Computed values

MACE-MPA-0 (machine-learned potential) predicts that Au2CdGeS3Te (space group Cm, #8) has a shear modulus (Hill average) of 6.59 GPa, a Young's modulus (Hill average) of 17.78 GPa, a Poisson's ratio (Hill average) of 0.350, a longitudinal speed of sound in a polycrystal of 2.142 km/s, a transverse speed of sound in a polycrystal of 1.030 km/s and an elastic Debye temperature of 115.2 K.
HISS predicts that ScRhSnAl4 (space group P4/mmm) (+0.5% biaxial strain in the (100) plane) has a volume of 17.8 Å³/atom.
r2SCAN meta-GGA gives ScTiCu2 (space group P4/mmm, #123) a net moment of 0.19 μB/atom.
HSE06 hybrid DFT gives SrHOBr (space group P63mc) an energy of formation of -2.15 eV/atom.